{"compound": "triclinic Cr3(P2O7)2", "space_group": "P-1, triclinic", "method": "r2SCAN+U", "volume per atom [Å³/atom]": 11.6}
{"compound": "TiV3O8", "space_group": "Cc", "method": "r2SCAN+U", "Ti 3d electron count per atom (filled states)": 1.9, "centre of gravity of the occupied Ti 3d states with respect to the top of the valence band [eV]": -4.82, "V 3d electron count per atom (filled states)": 2.9, "centre of gravity of the occupied V 3d states with respect to the top of the valence band [eV]": -4.10, "O 2p electron count per atom (filled states)": 4.9, "centre of gravity of the occupied O 2p states with respect to the top of the valence band [eV]": -4.43}
{"compound": "monoclinic RhGaSn3", "space_group": "C2/m, monoclinic", "method": "DFT-r2SCAN", "ρλ figure of merit along the worst transport axis [×10⁻¹⁶ Ω m²]": 20.8}
{"compound": "La2Ir2Al", "space_group": "Cmce", "method": "DFT-r2SCAN", "volume per atom [Å³/atom]": 22.3}
{"compound": "(C10H10N2I)(PF6)", "space_group": "C2/m", "method": "r2SCAN+rVV10", "crystal density [g/cm3]": 2.06}
{"compound": "hexagonal La4TeS3", "space_group": "P63/mmc, hexagonal", "method": "r2SCAN+rVV10", "unscreened Drude ħω_p [eV]": 2.65, "smallest eigenvalue of the unscreened plasma frequency tensor [eV]": 1.02, "lowest plasmon energy ħω_pl [eV]": 2.14, "width of the transparency window above the plasmon [eV]": 0.00, "plasmonic quality factor −ε1/ε2 at 633 nm": 1.1, "opaque-surface solar absorptance α_sol [%]": 44}
{"compound": "rhombohedral Ba3PaO6", "space_group": "R-3, rhombohedral", "method": "DFT-r2SCAN", "⟨q_Bader⟩(Ba) [e]": 1.57, "⟨q_Bader⟩(Pa) [e]": 2.90, "⟨q_Bader⟩(O) [e]": -1.27}
{"compound": "monoclinic Li2PbSiSe2S2", "space_group": "C2, monoclinic", "method": "r2SCAN shifted to the HSE06 gap", "calculated onset energy in excess of the band gap Eg [eV]": 0.20, "threshold energy for direct absorption of 10 per micrometer [eV]": 2.97, "absorption coefficient at 589 nm from direct transitions [per μm]": 0.00, "ideal solar cell efficiency η (thickness L = 0.5 μm, direct absorption) [%]": 7.1}
{"compound": "LaPdAlGe2", "space_group": "I-4m2", "method": "DFT-r2SCAN", "Al 3p electron count per atom (filled states)": 1.9, "occupied Al 3p band centre relative to EF [eV]": -4.83, "Ge 4s electron count per atom (filled states)": 1.3, "occupied Ge 4s band centre relative to EF [eV]": -9.56, "Ge 4p electron count per atom (filled states)": 2.9, "occupied Ge 4p band centre relative to EF [eV]": -3.78}
{"compound": "rhombohedral BaTa2O3(AsO4)2", "space_group": "R-3m, rhombohedral", "method": "DFT-r2SCAN", "effective mass of electrons [m0]": 0.77}
{"compound": "ZrNb2N", "space_group": "P4/nmm", "method": "DFT-r2SCAN", "CIELAB lightness L*": 81, "a* value": 0.00, "color parameter b*": 7, "CIELAB chroma": 7}
{"compound": "monoclinic SrSn2GeBr8", "space_group": "P2/m, monoclinic", "method": "r2SCAN+rVV10 shifted to the HSE06 gap", "calculated onset energy in excess of the band gap Eg [eV]": 0.48, "threshold energy for direct absorption of 10 per micrometer [eV]": 3.03, "absorption coefficient at 589 nm from direct transitions [per μm]": 0.00, "ideal solar cell efficiency η (thickness L = 0.5 μm, direct absorption) [%]": 4.2}